DFT results

1. rhombohedral AuBa2P [R3m]: DFT-PBEsol bulk modulus B 29 GPa
2. monoclinic Hg3MgSSe2Te [Cm], +2.4% biaxial strain in the (100) plane: rMGGAC computed band gap E_g 1.0 eV
3. tetragonal CuLa2LiO2Se2 [P-4m2]: DFT-PBEsol orientationally averaged effective hole mass (harmonic average) 0.588 m0, shear modulus (VRH average) 43.53 GPa, Hill Young's modulus E_H 109.5 GPa, stiffness matrix element C11 161.3 GPa, stiffness matrix element C12 41.71 GPa
4. orthorhombic ZnSb2 [Pna2_1]: DFT-PBEsol cell volume per atom 31 Å^3/atom
5. rhombohedral PbBaI [R-3m], +1% uniaxial strain along [11-20]: MACE-MPA-0+D3(BJ) (machine-learned potential) cell volume per atom 43 Å^3/atom
6. tetragonal Cu2HfMg [P4/mmm]: HSE03 computed band gap E_g 0.0 eV
7. rhombohedral NbLaCa2O6 [R3], at 4 GPa: DFT (r2SCAN) (remark: without LO-TO splitting) top zone-centre optical mode 740 1/cm
8. tetragonal HfSrO3, -0.75% biaxial strain in the (110) plane: DFT (r2SCAN) strain component in the direction normal to (110) 0.402 %